zinc-blende ZnSe, Al_Zn–H_i center, charge state 0; r2SCAN meta-GGA; Bader charge of Se (mean over 3 atoms 2.5 Å from the defect's centre): -1.02 e; Bader charge of Zn (mean over 3 atoms 2.9 Å from the defect's centre): 0.83 e; Bader charge of Se (mean over 3 atoms 3.5 Å from the defect's centre): -0.79 e; Bader charge of Se (one atom 3.6 Å from the defect's centre): -0.92 e; Bader charge of Zn (mean over 6 atoms 4.3 Å from the defect's centre): 0.80 e
2H-WSe2 in P63/mmc, Re on W's site next to a vacancy of Se, 2H polytype, at the measured lattice, charge +1; r2SCAN meta-GGA; Bader charge of Se (mean over 2 atoms 4.1 Å from the defect's centre): -0.54 e; Bader charge of Se (one atom 4.2 Å from the defect's centre): -0.50 e; Bader charge of W (mean over 2 atoms 4.2 Å from the defect's centre): 1.09 e